compound	case	method	d$_{min}$(Mo–Al), q = +2 [Å]	d$_{min}$(Mo–Al), q = +1 [Å]	d$_{min}$(Mo–Al), q = 0 [Å]
cubic AlP	interstitial Mo (Mo$_{i}$)	HSE06	2.53	2.50	2.48